First-principles data

Si10C9 in C222, No. 21, (010)-oriented surface
functional: r²SCAN
surface formation energy: 2.23 J/m^2

Y4Si3 in I-43d, No. 220, (332)-oriented surface
functional: r²SCAN
surface formation energy: 1.41 J/m^2

Ca5Sm2Rh in P2_1/m, No. 11, (100)-oriented surface
functional: PBEsol
surface formation energy: 0.57 J/m^2

BaZn2N2 in I4_1/amd, No. 141, (112)-oriented surface
functional: r²SCAN
surface formation energy: 0.87 J/m^2

wurtzite GaAs in P63mc, (11-20) surface
functional: r²SCAN+rVV10
surface formation energy: 0.76 J/m^2
measured: GaAs (F-43m): surface energy = 0.73 J/m² (single crystal, (110) face, indentation bend fracture)

Hg2WO4 in P21/c, (311) surface
functional: r²SCAN
surface formation energy: 0.48 J/m^2

AuCd-type MoIr, (101)-oriented surface
functional: r²SCAN
surface formation energy: 3.22 J/m^2

cinnabar-type mercuric telluride, (10-10)-oriented surface
functional: r²SCAN
surface formation energy: 0.13 J/m^2

KGaSe2 in I-4m2, No. 119, (211)-oriented surface
functional: r²SCAN+rVV10
surface formation energy: 0.47 J/m^2

Al5AsP4 in Cmc21, (510) surface
functional: r²SCAN+rVV10
surface formation energy: 1.01 J/m^2

RbTlZnSiTe4 in C2/c, No. 15, (11-1)-oriented surface
functional: r²SCAN
surface formation energy: 0.14 J/m^2

Zn3Ga4N6 in Pnnm, (011) surface
functional: r²SCAN
surface formation energy: 1.43 J/m^2

ordered In0.25Ga0.75S in Cmce, No. 64, (001)-oriented surface
functional: r²SCAN+rVV10
surface formation energy: 0.13 J/m^2

half-Heusler ScPtSb in F-43m, (100) surface
functional: r²SCAN
surface formation energy: 1.40 J/m^2

L12 PdCu3 in Pm-3m, No. 221, (221)-oriented surface
functional: PBEsol
surface formation energy: 1.84 J/m^2

Pd2AgZn in I4/mmm, No. 139, (211)-oriented surface
functional: r²SCAN
surface formation energy: 1.41 J/m^2